{"formula": "0.25 ML O(hcp)/Ru(0001)-(2×2)", "case": "C atom (in a molecule with no bond to the surface; bonded to 3 H and Si; C-Si 1.86 Å; one of 2 alike) of intact adsorbed SiMe3(OEt), coverage 0.99 per nm²", "xc": "PBEsol ΔSCF on r2SCAN+rVV10 geometries", "remark": "not checked against measurements; the hole is probably overscreened in this small cell", "core-level C 1s binding-energy shift (relative to C bonded to 3 H and Si in gaseous SiMe3(OEt), after adding the adsorbate-free surface's work function) [eV]": -0.12}
{"formula": "amorphous SiO2 with 4.1 OH per nm²", "case": "C atom (in CH4Si; bonded to 3 H and Si) of the adsorbed product of the step O-H* + O-SiH2Me* → (O)2SiHMe* + H2 (earlier: SiH3Me binds at O-H and loses H as H2), coverage 0.69 per nm²", "xc": "PBEsol ΔSCF on r2SCAN+rVV10 geometries", "remark": "not checked against measurements; one small patch, and a learned potential made the glass; the surface is metastable, as it has a lower form; the product may have lower forms", "core-level C 1s binding-energy shift (relative to C bonded to 3 H and Si in gaseous SiH3Me) [eV]": -0.15}
{"formula": "pristine monoclinic HfO2(-111)", "case": "C atom (in C3H9Si; bonded to 3 H and Si; one of 3 alike) of reacted SiMe3(NHSiMe3) (split into C3H9Si (on O) and C3H10NSi (on Hf)), coverage 0.76 per nm²", "xc": "HSE06 ΔSCF on r2SCAN+rVV10 geometries", "remark": "not checked against measurements; other products may be lower", "core-level C 1s binding-energy shift (relative to C bonded to 3 H and Si in gaseous SiMe3(NHSiMe3)) [eV]": -0.04}
{"formula": "hydroxyl-covered (0001) face of alpha-Al2O3 bearing 15.3 bridged OH groups per square nanometre", "case": "C atom (in a molecule with no bond to the surface; bonded to H, 2 C and Ru; one of 4 alike) of intact adsorbed tricarbonyl(1,3-cyclohexadiene)ruthenium, coverage 0.73 per nm²", "xc": "r2SCAN ΔSCF on r2SCAN+rVV10 geometries", "remark": "not checked against measurements", "core-level C 1s binding-energy shift (relative to C bonded to H, 2 C and Ru in gaseous Ru(chd)(CO)3, a mean over 4 such atoms) [eV]": -1.27, "initial-state part of the C 1s shift (relative to C bonded to H, 2 C and Ru in gaseous Ru(chd)(CO)3, a mean over 4 such atoms) [eV]": -0.43, "final-state (screening) part of the C 1s shift (relative to C bonded to H, 2 C and Ru in gaseous Ru(chd)(CO)3, a mean over 4 such atoms) [eV]": -0.84}
{"formula": "pristine monoclinic ZrO2(-111)", "case": "C atom (bonded to 2 C and F, and to Zr of the surface) of intact adsorbed hexafluorobutadiene, coverage 0.75 per nm²", "xc": "PBEsol ΔSCF on r2SCAN+rVV10 geometries", "remark": "not checked against measurements; at best metastable, as a reacted form is lower", "carbon 1s core-level binding-energy shift relative to carbon bonded to 2 carbon and F in gaseous C4F6 [eV]": -3.01}
{"formula": "distorted cubic TaN(100) without adsorbates", "case": "C atom (bonded to 3 H and N; one of 2 alike) of intact adsorbed HNMe2, coverage 0.65 per nm²", "xc": "PBEsol ΔSCF on r2SCAN+rVV10 geometries", "remark": "not checked against measurements; the thin slab distorts; the surface is metastable, as it has a lower form; the slab is probably too thin, so it may be 0.4 eV off", "core-level C 1s binding-energy shift (relative to C bonded to 3 H and N in gaseous HNMe2, after adding the adsorbate-free surface's work function) [eV]": -1.17}
{"formula": "bare β-Si3N4(0001)", "case": "C atom (bonded to 2 H, N and C; C-N 1.46 Å, C-C 1.53 Å; one of 3 alike) of intact adsorbed Hf(NEtMe)4, coverage 0.67 per nm²", "xc": "HSE06 ΔSCF on r2SCAN+rVV10 geometries", "remark": "not checked against measurements; the surface is metastable, as it has a lower form; partly dissociated, with a bond stretched by over 18%", "C 1s binding energy shift relative to C bonded to 2 H, N and C in gas-phase Hf(NEtMe)4 [eV]": 0.42}
{"formula": "bare TiN(100)", "case": "C atom (bonded to H and 2 C, and to Ti of the surface; one of 2 alike) of intact adsorbed benzaldehyde, coverage 0.86 per nm²", "xc": "RPBE ΔSCF on r2SCAN+rVV10 geometries", "remark": "not checked against measurements", "core-level C 1s binding-energy shift (relative to C bonded to H and 2 C in gaseous benzaldehyde, a mean over 2 such atoms, after adding the adsorbate-free surface's work function) [eV]": -3.86}